DFT results

* m-HfO<sub>2</sub>, copper at an interstitial site, μ<sub>tot</sub>(q = +3) = 0 μB, μ<sub>tot</sub>(q = +2) = 1 μB: r2SCAN + one-dimensional multiphonon theory with HSE06 coupling (remark: the host also self-traps holes; the repulsion is overstated; such values missed their lab check badly, and real capture can be far faster) direct nonradiative multiphonon hole capture cross section at T = 300 K, initial charge state +2 4e-21 cm²
* wurtzite GaN, nickel at an interstitial site, μ<sub>tot</sub>(q = +1) = 1 μB, μ<sub>tot</sub>(q = 0) = 0 μB: r2SCAN + one-dimensional multiphonon theory with HSE06 coupling (remark: other routes probably dominate; such values missed their lab check badly, and real capture can be far faster) direct non-radiative multiphonon capture cross-section for electrons at 300 K, defect initially in charge state +1 1.3e-15 cm²
* 4H-SiC [P6<sub>3</sub>mc, No. 186], nickel at the silicon position, at a hexagonal (h) Si lattice site, total spin moment 2 μB in the 0 charge state and 3 μB in the -1 charge state: HISS + one-dimensional multiphonon theory with HSE06 coupling (remark: from an extrapolated curve; other routes probably dominate; such values missed their lab check badly, and real capture can be far faster) direct nonradiative multiphonon hole capture cross section at T = 300 K, initial charge state -1 9.6e-16 cm²
* beta-Si<sub>3</sub>N<sub>4</sub> [P6<sub>3</sub>/m, No. 176], antisite nitrogen on the silicon sublattice, total magnetic moment 1 μB for q = 0 and 0 μB for q = -1, metastable configuration at q = -1: DD-r2SCAN + one-dimensional multiphonon theory with HSE06 coupling (remark: from an extrapolated curve; other routes probably dominate; depends on where the coupling is taken; such values missed their lab check badly, and real capture can be far faster) direct nonradiative multiphonon hole capture cross section at T = 300 K, initial charge state -1 1.7e-22 cm²